First-principles data

Within GGA-PBEsol, a (001) film of In (about 11 Å thick) is found to have a work function of 4.06 eV. AlGa$_{3}$SrBa (11-20) (No. 156) (6.6 Å film) was studied in GGA-PBEsol, where its work function equals 3.32 eV. Within GGA-PBE, Sn$_{3}$C$_{2}$Ge (11-20) (No. 156) (5.7 Å film) is found to have a work function of 4.29 eV. Al$_{3}$Pt$_{2}$ (0001) (No. 164) (15.7 Å film) was studied in GGA-PBEsol, where its work function equals 4.27 eV. Within GGA-PBEsol, MoWO$_{4}$ (100) (No. 65) (3.5 Å film) is found to have a work function of 5.77 eV. A (110) surface slab of AlPt (about 13 Å thick, with Ga for the outermost Al) was studied in GGA-PBE, where its work function equals 4.81 eV. A nanosheet of Mn$_{2}$SeTe (No. 99) (2 layers) was studied in LDA (remark: doubtful), where its work function equals 4.15 eV. Within LDA, CuAl2-type FeZr$_{2}$ (101) (10.4 Å film) is found to have a work function of 3.97 eV. A nanosheet of Sn$_{2}$TiSe$_{6}$ (No. 148) (1 layer) was studied in LDA, where its work function equals 6.09 eV. Within PBE+D3(BJ), a nanosheet of NiClI (No. 160) (2 layers) (remark: doubtful) is found to have a work function of 4.68 eV. The (10-10) surface of Ta2NbN3 (P-62m) (4.5 Å film) was studied in GGA-PBE, where its work function equals 4.66 eV. SnCuNiCo (010) (No. 11) (4.3 Å film) was studied in GGA-PBE, where its work function equals 4.45 eV. WSiGe (010) (No. 59) (12.1 Å film) was studied in LDA, where its work function equals 4.69 eV. Within r²SCAN, MoWNb (11-20) (No. 156) (4.5 Å film) is found to have a work function of 4.45 eV. Within GGA-PBE, Ni$_{2}$GeSi (010) (No. 26) (5.6 Å film) is found to have a work function of 4.15 eV. Within r²SCAN, a (100) surface slab of Cu$_{2}$Sb (about 8 Å thick, with Au for the outermost Cu) is found to have a work function of 4.64 eV. Within GGA-PBEsol, Cu3Ti-type SnCu$_{3}$ (100) (4.3 Å film) is found to have a work function of 4.62 eV. Al$_{3}$Cu$_{2}$ (010) (No. 12) (17.5 Å film) was studied in r²SCAN, where its work function equals 4.15 eV. A (111) surface slab of Zn$_{3}$Nb (about 9 Å thick, with Ir for the outermost Zn) was studied in r²SCAN, where its work function equals 5.09 eV. B1 ScSe (001) (5.4 Å film) was studied in GGA-PBEsol, where its work function equals 3.42 eV. Within PW91, a (001) surface slab of TiSi$_{2}$ (about 9 Å thick, with Hf for the outermost Ti) is found to have a work function of 3.63 eV. Within LDA, AgMg (110) (No. 221) (6.9 Å film) is found to have a work function of 4.21 eV. In experiments on Sb (rhombohedral, R-3m), the work function is 4.55 eV. Within GGA-PBEsol, rhombohedral Sb (0001) (No. 166) (11.0 Å film) is found to have a work function of 4.40 eV. Within rev-vdW-DF2, the (100) surface of ZrNb3 (Cmmm) (11.5 Å film) is found to have a work function of 3.75 eV.